Simulation summary

a-In–Ga–Zn–O with cation ratio In:Ga:Zn = 3:1:2, O atom (bonded to 2 In and 2 Zn at 1.96 to 2.14 Å), defect-free, melt-quenched sample 5
functional: r²SCAN
remark: such values missed their lab check; a learned potential made the glass
¹⁷O C_Q: -2.27 MHz
asymmetry parameter η of the electric field gradient tensor: 0.66

Ta3B4 in Immm, orthorhombic, structure optimized with r2SCAN, axes chosen so that c > b > a
functional: LAK
average Fermi velocity: 8.17 ×10⁵ m/s

gas-phase dissociative ionization e⁻ + nPrCOOH → CH2C(O)OH⁺ (rearranged) + C2H5 + 2 e⁻, parent molecule: butyric acid
functional: r2SCAN-D4//ωB97X-D3(BJ)
0 K thermochemical limit for the reaction: 11.68 eV

S at the coincidence-lattice interface between Cu(111) and Si-terminated 3C-SiC(111), solute replacing the most compressed Cu atom, one per 0.72 nm², 13:9 surface-cell coincidence, 13.9° rotation, strain on SiC -1.4% and -1.4%
functional: r²SCAN
remark: not checked against measurements; an idealized interface, with no sites tried inside the SiC
segregation energy relative to a substitutional site in bulk Cu (negative = favorable segregation): -0.11 eV

Be in P6_3/mmc, hexagonal, 1/3[-12-10](10-10) slip
functional: LDA on r2SCAN geometries
remark: not checked against measurements
γus (normal relaxation only): 1114 mJ/m²

neutral Se atom interacting with a neutral Cs atom in vacuum, lowest electronic state found, interaction energy divided by the bare nuclear Coulomb repulsion
functional: scalar-relativistic r2SCAN
remark: not checked against measurements
ratio of the interatomic potential to the unscreened nuclear Coulomb repulsion at 0.7 Å: 0.0239
ratio of the interatomic potential to the unscreened nuclear Coulomb repulsion at 0.8 Å: 0.0166
ratio of the interatomic potential to the unscreened nuclear Coulomb repulsion at 0.9 Å: 0.0117
ratio of the interatomic potential to the unscreened nuclear Coulomb repulsion at 1 Å: 0.00856
ratio of the interatomic potential to the unscreened nuclear Coulomb repulsion at 1.1 Å: 0.00637
ratio of the interatomic potential to the unscreened nuclear Coulomb repulsion at 1.2 Å: 0.00478

gas-phase dissociation Al(OEt) → Al + OEt
functional: B2GP-PLYP-D3(BJ)//ωB97X-D3(BJ)
remark: not checked against measurements; a structure keeps a stray imaginary mode
bond dissociation energy D_0: 5.04 eV

gas-phase reaction AsH2(tBu) → AsH(tBu) + H
functional: PBE0-D3(BJ)
enthalpy of bond dissociation at 298 K: 298.9 kJ/mol
reaction entropy at a temperature of 298 K and a pressure of 1 bar: 119 J/(mol K)

otherwise clean Si(001) 2×1 surface with one substitutional Sn atom dimerised with the first atom, reaction H* + H* → H2(g) (recombinative desorption) at neighbouring atoms of two dimers in one row (Si-H and Si-H), slab model with a 2.36 nm² lateral cell
functional: transition-state theory on RPBE//r2SCAN+rVV10
remark: r2SCAN+rVV10 missed its lab check on barriers
log10 of the rate constant in s⁻¹ at 400 °C: -0.3
log10 of the rate constant in s⁻¹ at 600 °C: 2.8
log10 of the rate constant in s⁻¹ at 800 °C: 4.8
log10 of the rate constant in s⁻¹ at 1000 °C: 6.2

non-crystalline Zr2Al2O7, reaction Al-O + HF → Al-F + H-O of one molecule with one Al-O bond, at a 1.78 Å scissile bond chosen as representative, where the attacked aluminum has 5 O ligands and the leaving oxygen binds 2 Al and 1 Zr at 95° and 136° to the bond
functional: r2SCAN+rVV10
remark: a learned potential made the glass
calculated electronic gap of the cell at k = 0 before the gas molecule enters: 4.17 eV

H2O on Si(111) terminated by one CH3 group per surface Si atom, 0.87 intact molecules per nm²
functional: r2SCAN+rVV10
remark: not checked against measurements
energy of adsorption, negative when adsorption is favorable: -0.13 eV

a-In–Ga–Zn–O with cation ratio In:Ga:Zn = 1:3:2, O atom (bonded to 2 Ga and 1 Zn at 1.85 to 1.93 Å), defect-free, melt-quenched sample 7
functional: LAK on r2SCAN geometries
remark: such values missed their lab check; a learned potential made the glass
¹⁷O C_Q: 5.13 MHz

the reaction CH2NCH* → CH2* + HCN* on Hf/N-terminated HfN(100)
functional: rev-vdW-DF2
remark: the program warned about an electronic state
d(N–C) at the transition state for the bond being cleaved: 1.93 Å
modulus of the imaginary harmonic frequency of the transition structure on a rigid slab: 440 cm^-1
q_ads(TS), net Bader charge: -1.62 e
ZPVE correction to the forward barrier height: -0.08 eV

WSi2 in I4/mmm, tetragonal, free-standing (110) slab, 1.36 nm thick,, [1-10] transport, 6 ML slab, 300 K
functional: RPBE on rescaled r2SCAN geometries
remark: not checked against measurements
ballistic-limit G/W: 8.12 G₀/nm
Sharvin conductance per unit cross section GSh/A: 0.457 ×10¹⁵ S/m²
Sharvin conductance per unit area relative to the bulk value: 3.44
σ/σ_bulk (same constant τ): 1.63

bare AlN(10-10), C atom (in CH3O; bonded to 3 H and O) of reacted MeOH (split into CH3O (on Al) and H (on N)), coverage 1.08 per nm²
functional: HSE06 ΔSCF on r2SCAN+rVV10 geometries
remark: its lab check passed, but had no case like this; other products may be lower
C 1s XPS binding energy referred to the vacuum level of the surface before adsorption and calibrated to a single measured peak: 290.40 eV

bare TiN(100), ordered monolayer of the phosphonic acid C2H7O3P (R-PO(OH)2 → RPO3H* + ½ H2, R = ethyl), 4.48 molecules per nm², 2 per cell
functional: optB88-vdW on rev-vdW-DF2 geometries
remark: not checked against measurements; noisy by about 0.05 eV
work function of the unfunctionalized surface: 3.19 eV